Computed values

crystal; space group; case; method; remark; result
MgHgSi2As4; I-4; -; r²SCAN with spin–orbit coupling; The undoped crystal's own electrons and holes change the coefficient by 10 μV/K or more up to 10¹⁸ per cm³ at 900 K, and the second set's often at heavier doping and lower temperature too. Those values hang on the gap, and on giving electrons and holes the same relaxation time. r2SCAN usually makes a gap too narrow. HSE06 gives these bands a gap of 1.46 eV; "intrinsic carrier conc. (T = 600 K) 4.2e+14 cm^-3; intrinsic carrier conc. (T = 900 K) 4.3e+16 cm^-3"
PtF4; Fdd2; electrons; r²SCAN with spin–orbit coupling; The electrons are so heavy that they may hop rather than move in bands, which the calculation assumes; "maximum PF/τ at 300 K 15 ×10¹⁰ W/(m K² s); maximum PF/τ at 600 K 19 ×10¹⁰ W/(m K² s); maximum PF/τ at 900 K 18 ×10¹⁰ W/(m K² s)"
monoclinic calcium hafnium oxide Ca2Hf3O8; No. 12; at 300 K; r²SCAN; -; "cutoff frequency for 50% of the phonon heat transport 53 1/cm; cutoff frequency for 90% of the phonon heat transport 158 1/cm"
hexagonal LiN3·H2O; No. 193; mobile holes (h⁺); r²SCAN with spin–orbit coupling; -; "absolute Seebeck coefficient S(T = 600 K) at doping level N = 1e+18 cm⁻³ 685 μV K⁻¹; absolute Seebeck coefficient S(T = 600 K) at doping level N = 1e+19 cm⁻³ 487 μV K⁻¹; absolute Seebeck coefficient S(T = 600 K) at doping level N = 1e+20 cm⁻³ 291 μV K⁻¹; absolute Seebeck coefficient S(T = 600 K) at doping level N = 1e+21 cm⁻³ 118 μV K⁻¹"
CrB-type YSi; -; -; r²SCAN; -; "pressure derivative of the highest mode frequency 6.9 cm-1/GPa; Gruneisen parameter of the highest phonon mode 1.91; min. Grüneisen γ (modes ≥ 50 cm-1) 1.2; B 93 GPa"
rhombohedral BaNi2(PO4)2; No. 148; -; PBEsol+U; -; "wavenumber of the most intense infrared band 921 1/cm; infrared intensity IIR of the strongest IR-active phonon 3947 km/mol; total infrared intensity 8350 km/mol; highest polar LO phonon frequency 1136 1/cm"
monoclinic BaSi(PO4)2; No. 12; -; HSE06; -; "clamped-ion dielectric permittivity ε(∞) 2.67; optical index n 1.63; refractive index anisotropy (Δn) 0.026; below-gap reflectance 0.058; electronic polarizability 12.8 Å³ per formula unit"
orthorhombic cesium zinc sulfide Cs2Zn3S4; No. 72; at 300 K; r²SCAN+rVV10; -; "wavenumber below which modes carry 50% of the heat in a polycrystal with 100 nm grains 45 1/cm; wavenumber below which modes carry 90% of the heat in a polycrystal with 100 nm grains 131 1/cm"
C15b ZrNi5; -; -; r²SCAN; -; "F_vib(50 K) 35 meV per atom; F_vib(100 K) 33 meV per atom; F_vib(200 K) 17 meV per atom; F_vib(298 K) -10 meV per atom; F_vib(600 K) -133 meV per atom; F_vib(1000 K) -355 meV per atom"
orthorhombic ordered W0.5Mo0.5O3; No. 38; -; r²SCAN; -; "refractive index for polarisation parallel to the a-axis 2.494; index of refraction for b-polarized light 2.200; n (E ∥ c) 2.065"
Sr2ZnP2; Cmc21; -; r²SCAN+rVV10; -; V/N 25 A^3/atom
cubic lead tin telluride Pb7SnTe8; No. 225; at 300 K; r²SCAN+rVV10; -; "cutoff frequency for 50% of the phonon heat transport 39 1/cm; cutoff frequency for 90% of the phonon heat transport 86 1/cm"